mBEEF predicts that TiTaFeCo (F-43m, No. 216) ((001) in-plane biaxial strain of -1%) has a net magnetic moment μ of 0.47 Bohr magnetons per atom.
BLYP gives ZrTaNi2Si4 (P4mm) a net magnetic moment μ of 0.05 Bohr magnetons per atom.
HSE06 gives CoNi7 (Fm-3m, No. 225) a net magnetic moment μ of 0.94 Bohr magnetons per atom.
vdW-DF2 predicts that MnFe2Si3 (Cmmm, No. 65) has a net magnetic moment μ of 0.69 Bohr magnetons per atom.
HSE06 predicts that La3TiAl2O9 (P-3m1, No. 164) ((11-20) in-plane biaxial strain of +3%) has a net magnetic moment μ of 0.07 Bohr magnetons per atom.
TASK predicts that KMnAs (P4/nmm, No. 129) (remark: not the ground state) has a net magnetic moment μ of 1.37 Bohr magnetons per atom.
HSE06 predicts that SiMnSe4 (C2/m, No. 12) (biaxially strained by +1% in the (100) plane, cell otherwise fixed) has a net magnetic moment μ of 0.50 Bohr magnetons per atom.
LDA predicts that AlMnPd6 (P4/mmm, No. 123) has a net magnetic moment μ of 0.49 Bohr magnetons per atom.
r2SCAN predicts that CuF2 (I4/mmm) (remark: not the ground state) has a net magnetic moment μ of 0.00 Bohr magnetons per atom.
PBEsol predicts that SmAgPb (P6_3mc, No. 186) (+0.75% [1-100]/[0001] shear strain) has a net magnetic moment μ of 1.91 Bohr magnetons per atom.
PBEsol predicts that Co3Ni3Al5Ge (Cmm2, No. 35) (keeping the Co3Ru3Al5Ge lattice) has a net magnetic moment μ of 0.16 Bohr magnetons per atom.
r2SCAN+rVV10 predicts that MnRuCl6 (C2/m, No. 12) (keeping the MnRuBr6 lattice) has a net magnetic moment μ of 0.87 Bohr magnetons per atom.